First-principles data

## BiF3 (Cmcm)
vdW-DF-C09 results
computed energy band gap: 4.54 eV